Calculated properties

(001)-oriented anatase TiO$_{2}$ after surface hydroxylation (4.7 × 10¹⁴ terminal OH groups/cm²), surface Ti atom (bonded to 5 O, and to O of the adsorbate; 1.6 Å below the adsorbate-free surface's top heavy atom; Ti-O 1.85 to 2.04 Å, Ti-adsorbate O 2.01 Å) beside the adsorbed product of the step OH* + MeSO3H → O3SMe* + H2O, coverage = 0.78/nm2 / HSE06 ΔSCF on r2SCAN+rVV10 geometries (remark: its lab check passed, but had no case like this; the real surface's full reconstruction is left out; its calibration, in a metal, may not carry over; the product may have lower forms; less sure for a transition metal in a compound) / BE(Ti 2p3/2) relative to E$_{vac}$ of the surface prior to adsorption (single-line experimental calibration) 463.99 eV